the gas-phase dissociative ionization e⁻ + YH2 → YH⁺ + H + 2 e⁻ by PBE0-D3(BJ)//ωB97X-D3(BJ) (remark: not checked against measurements) -> reaction threshold energy from thermochemistry at 0 K 8.89 eV
ion-pair production in the gas phase (e + IrI4 → IrI3⁺ + I⁻ + e) by ωB97M-V//ωB97X-D3(BJ) (remark: not checked against measurements; a ground state's spin is unsure) -> reaction threshold energy from thermochemistry at 0 K 7.14 eV
gas-phase dissociative electron attachment e⁻ + YH(vinyl)2 → Y(vinyl)2⁻ + H by PBE0-D3(BJ)//ωB97X-D3(BJ) (remark: not checked against measurements) -> reaction threshold energy from thermochemistry at 0 K 2.36 eV
ion-pair production in the gas phase (e + SiF3Cl → SiF3⁺ + Cl⁻ + e) by B2GP-PLYP-D3(BJ)//ωB97X-D3(BJ) (remark: not checked against measurements) -> reaction threshold energy from thermochemistry at 0 K 10.54 eV
gas-phase electron-impact dissociative ionization e + W(CO)4(NH3) → W(CO)4⁺ + NH3 + 2e by PBE0-D3(BJ)//ωB97X-D3(BJ) (remark: not checked against measurements) -> reaction threshold energy from thermochemistry at 0 K 9.77 eV
gas-phase dissociative ionization e⁻ + PMe2Ph → PMe2 + Ph⁺ + 2 e⁻ by B2GP-PLYP-D3(BJ)//ωB97X-D3(BJ) (remark: not checked against measurements) -> reaction threshold energy from thermochemistry at 0 K 11.75 eV
the gas-phase dissociative electron attachment e⁻ + GeMe2(NH2)2 → GeMe2(NH2)⁻ + NH2 by ωB97M-V//ωB97X-D3(BJ) (remark: not checked against measurements) -> reaction threshold energy from thermochemistry at 0 K 2.48 eV
electron-attachment-induced fragmentation of gaseous Zr(NH2) into NH2⁻ and a neutral zirconium atom by r2SCAN-D4//ωB97X-D3(BJ) (remark: not checked against measurements; a ground state's spin is unsure; an atom's spin-orbit lowering may be too small) -> reaction threshold energy from thermochemistry at 0 K 3.41 eV
gas-phase ion-pair formation e⁻ + AlH2(SiMe3) → AlH(SiMe3)⁺ + H⁻ + e⁻ by r2SCAN-D4//ωB97X-D3(BJ) (remark: not checked against measurements) -> reaction threshold energy from thermochemistry at 0 K 8.80 eV
the gas-phase ion-pair formation e⁻ + SiBr3I → SiBr2I⁺ + Br⁻ + e⁻ by r2SCAN-D4//ωB97X-D3(BJ) (remark: not checked against measurements) -> reaction threshold energy from thermochemistry at 0 K 7.82 eV
gas-phase ion-pair formation e⁻ + CoCp(CO) → CoCp⁻ + CO⁺ + e⁻ by B2GP-PLYP-D3(BJ)//ωB97X-D3(BJ) (remark: not checked against measurements; a structure keeps a stray imaginary mode) -> reaction threshold energy from thermochemistry at 0 K 15.34 eV
gas-phase dissociative electron attachment e⁻ + nPrCOOH → CH2C(O)OH⁻ + C2H5, parent molecule: butyric acid by PBE0-D3(BJ)//ωB97X-D3(BJ) (remark: not checked against measurements) -> reaction threshold energy from thermochemistry at 0 K 1.84 eV
gas-phase dissociative ionization e⁻ + AlH(SiMe3) → AlH + SiMe3⁺ + 2 e⁻ by ωB97M-V//ωB97X-D3(BJ) (remark: not checked against measurements) -> reaction threshold energy from thermochemistry at 0 K 7.43 eV
gas-phase dissociative electron attachment e⁻ + Ir(allyl)(CO) → Ir(allyl)⁻ + CO by r2SCAN-D4//ωB97X-D3(BJ) (remark: not checked against measurements) -> reaction threshold energy from thermochemistry at 0 K 2.09 eV
the gas-phase dissociative electron attachment e⁻ + BMe2I → BMe2⁻ + I by B2GP-PLYP-D3(BJ)//ωB97X-D3(BJ) (remark: not checked against measurements) -> reaction threshold energy from thermochemistry at 0 K 3.70 eV
the gas-phase dissociative electron attachment e⁻ + CuCp → Cu + Cp⁻ by B2GP-PLYP-D3(BJ)//ωB97X-D3(BJ) (remark: not checked against measurements) -> reaction threshold energy from thermochemistry at 0 K 0.53 eV